1. trigonal BaIrRhO₆ (P312): DFT-PBEsol energy of formation -1.35 eV/atom